DFT results

r2SCAN run on Bi-doped Si(001) with +2% applied strain in Br ambient (Δμ_Br = −0.42 eV) finished: surface energy (E_surf) = 0.731 J/m², threshold chemical potential for clearing = -1.11 eV, average surface stress = 0.0902 N/m, absolute chemical potential offset from the nearest phase boundary = 0.66 eV, segregation energy E_seg = -1.98 eV